r2SCAN+rVV10 gives the band of the Si-O stretch of O bonded to Hf and Si (mixed with the Hf-O stretch of O bonded to Hf and Si; one mode per cell) at the reacting site before the step Hf-O-H* + SiH(NMe2)3 → Hf-O-SiH(NMe2)2* + HNMe2 (earlier: HfCl4 binds at O-H and loses Cl as HCl, then H2O replaces the grafted group's Cl with OH, releasing HCl (three times)) on α-cristobalite SiO2(101) with 4.9 single silanols per nm² (1.6 nm² cell) (remark: such values missed their lab check in r2SCAN+rVV10) a harmonic wavenumber of 1051 1/cm and a harmonic frequency with H replaced by D of 1046 1/cm.